Zr2PtCu (P4/mmm) | PET-OMat-S (machine-learned potential) | lowest q = 0 optical phonon frequency ν_opt (minus sign if imaginary) 76.22 cm-1
GaB4P4As (R3m) | PBEsol | lowest q = 0 optical phonon frequency ν_opt (minus sign if imaginary) 81.03 cm-1
Ga4TeSeS2 (P3m1) | PET-OMAD-S+D3(BJ) (machine-learned potential) | lowest q = 0 optical phonon frequency ν_opt (minus sign if imaginary) 23.10 cm-1
TiO2 (P3_221, No. 154), -0.8% biaxial strain in the (0001) plane | PET-OMAD-S (machine-learned potential) | lowest q = 0 optical phonon frequency ν_opt (minus sign if imaginary) 29.43 cm-1
HfZrO4 (P-4m2, No. 115), +1% biaxial strain in the (001) plane | PBEsol | lowest q = 0 optical phonon frequency ν_opt (minus sign if imaginary) 72.29 cm-1 | orientationally averaged electronic relative permittivity ε_r,∞ 5.377
tetradymite-type Sb2SeTe2 (R-3m, No. 166), +1.5% biaxial strain in the (0001) plane | LDA | lowest q = 0 optical phonon frequency ν_opt (minus sign if imaginary) 54.87 cm-1
Sb2Te3, sheet, -1.6% uniaxial strain along a shortest lattice vector | PBE | lowest q = 0 optical phonon frequency ν_opt (minus sign if imaginary) 44.67 cm-1
Ca2CdH6 (I4/mmm) | PBEsol | lowest q = 0 optical phonon frequency ν_opt (minus sign if imaginary) -273.5 cm-1